{"compound": "In3GaP4", "space_group": "I-42m", "system": "carriers: holes, per-atom: 0.05", "method": "r2SCAN", "superconducting temperature with 0.05 holes per atom in r2SCAN [K]": 0.0, "superconducting temperature by anisotropic theory with 0.05 holes per atom in r2SCAN [K]": 0.0, "electron-phonon coupling λ with 0.05 holes per atom in r2SCAN": 0.188, "logarithmic mean energy of the phonons that couple with 0.05 holes per atom in r2SCAN [meV]": 17.0}